Compound & Symmetry & Case & Functional & Remark & Result \\
\hline
hexagonal TaN & P$\bar{6}$m2 & structure type WC, [0001] tensile test with a constant 2 GPa equal triaxial tensile prestress, otherwise relaxed, stress and strain zeroed after prestressing & DFT-r2SCAN & - & deformation enthalpy at 15% elongation 476.6 meV per atom \\
cubic Rh & Fm$\bar{3}$m & stretched along [100] with all other stress components relaxed to a constant 4 GPa hydrostatic pressure, stress and strain in excess of their hydrostatic values & DFT-r2SCAN & run without spin, though a magnetic state lies lower at the highest stress; past the first instability in r2SCAN & deformation enthalpy at 12.5% elongation 185.0 meV per atom; deformation enthalpy at 15% elongation 251.0 meV per atom; deformation enthalpy at 17.5% elongation 319.6 meV per atom; deformation enthalpy at 20% elongation 389.6 meV per atom; deformation enthalpy at 22.5% elongation 460.7 meV per atom; deformation enthalpy at 25% elongation 532.9 meV per atom \\